Calculated properties

Task: estimate the PBEsol result for a tetragonal NiCoFe(100) slab (I4mm, #107) (slab thickness = 3.7 Å).
Answer: computed band gap 0.00 eV

Task: estimate the PBEsol+U result for a tetragonal ordered Hf₀.₅Ti₀.₅O₂(100) slab (I4̄m2, #119) (slab thickness = 5.9 Å).
Answer: ionization potential 6.48 eV

Q: What does PBE+D3(BJ) give for the point defect As_Se in hexagonal NbSSe (P6̄m2, #187) (sublattice concentration 1/8)?
A: The lattice constant a is 3.354 Å, the lattice constant c is 12.18 Å, the mean distance from the doped site to its 3 nearest neighbours is 2.588 Å and the change in volume per atom is -0.629 %.

Task: estimate the PBE result for a zincblende BiGa(110) slab (slab thickness = 9.0 Å) (remark: doubtful: it includes the strain energy of another functional's geometry).
Answer: surface energy 0.31 J/m²

Task: estimate the LDA result for a polar orthorhombic ZrO₂(010) slab (slab thickness = 15.2 Å).
Answer: electron affinity 3.87 eV
Experimentally, ZrO2 (phase not stated) has an electron affinity of 2.07 eV.

Task: estimate the HSE06@PBE result for the neutral point defect Nᵢ in trigonal Al₂Ga₃InN₆ (P3m1, #156) (supercell size: 36 atoms).
Answer: computed widest gap near the Fermi level 1.180 eV, computed gap between filled and empty levels 1.180 eV, net spin moment of the cell 1 μB and largest spin moment on one atom 0.223 μB

Task: estimate the PBE result for BaPtSb (P-6m2).
Answer: density of states within about 0.2 eV of the Fermi level 0.620 states/eV per atom and mean Fermi velocity 4.911 10⁵ m/s

Q: What does PW91 give for monoclinic ordered In₀.₇₅Ga₀.₂₅N (C2/m, #12)?
A: The computed band gap is 0.37 eV.

Q: What does PBE+D3(BJ) give for a sheet of monoclinic Bi₃SbTe₆ (Pm, #6) (1 monolayer)?
A: The electron affinity is 4.31 eV.

Q: What does PBEsol give for α-cristobalite-like CO₂?
A: The highest zone-centre vibration of the computed cell is 1246 cm⁻¹.

Task: estimate the PBE result for Ga substituting for Pt in NiAs-type PtSn (P63/mmc) (1 in 16).
Answer: density of states within about 0.4 eV of the Fermi level 0.430 states/eV per atom

Task: estimate the PBE result for a monoclinic PdPtSi₂(010) slab (P2₁/m, #11) (slab thickness = 3.6 Å).
Answer: density of states within about 0.2 eV of the Fermi level 0.624 states/eV per atom

Task: estimate the AM05 result for WMoP3As (Cm).
Answer: density of states within about 0.4 eV of the Fermi level 0.359 states/eV per atom

Q: What does LDA give for the point defect Ni_Co in tetragonal CuCoLaSi₂ (I4̄m2, #119) (sublattice concentration 1/5)?
A: The density of states within about 0.4 eV of the Fermi level is 0.650 states/eV per atom, the spin polarisation near the Fermi level is -21.73 %, the net spin moment of the cell is 3.002 μB and the largest spin moment on one atom is 0.659 μB.

Q: What does r²SCAN give for monoclinic ordered Hf₀.₅Zr₀.₅Cl₄ (P2, #3) (remark: doubtful)?
A: The hole mass (harmonic mean over directions) is 1.935 m_e.

Q: What does rSCAN give for a monoclinic Al₅Zn₂(001) slab (C2/m, #12) (slab thickness = 8.3 Å)?
A: The work function is 4.30 eV.

Task: estimate the PBE result for monoclinic Sn₂CdZnO₆ (Cm, #8).
Answer: bulk modulus 100 GPa

Task: estimate the HSE03 result for a sheet of GeBi2Se4 (R3m) (1 layer).
Answer: computed smallest direct gap 0.700 eV

Q: What does PBE give for the (010) surface of BiSb3Se2Te4 (Cm) (6.3 Å film)?
A: The surface energy is 0.28 J/m².

Q: What does PBE give for the neutral point defect V_Ni in rhombohedral HfNiO₃ (R3̄, #148) (supercell size: 40 atoms)?
A: The net spin moment of the cell is 12 μB and the largest spin moment on one atom is 1.554 μB.

Task: estimate the PBEsol result for the point defect N_O (site 4 of 4) in orthorhombic Ti₂LaKO₆ (Pmm2, #25) (sublattice concentration 1/24).
Answer: lattice constant a 3.873 Å, lattice constant b 7.821 Å, lattice constant c 3.913 Å, mean distance from the doped site to its 2 nearest neighbours 2.005 Å and change in volume per atom 0.596 %

Q: What does PBEsol give for As substituting for Sb (next to 4 Ga) in Ga3Al3P4Sb2 (Pmm2) (1 in 4)?
A: The computed widest gap near the Fermi level is 0.679 eV and the computed gap between filled and empty levels is 0.679 eV.

Task: estimate the MACE-MPA-0 (machine-learned potential) result for monoclinic SnGeSi₂O₈ (Pm, #6).
Answer: volume 9.5 Å³ per atom

Task: estimate the PBEsol result for a rhombohedral ZrHfCN(112̄0) slab (R3m, #160) (slab thickness = 8.1 Å).
Answer: mean distance to the nearest neighbour 2.185 Å, distance between the film's outermost nuclei 6.455 Å and shortest distance between two atoms 2.118 Å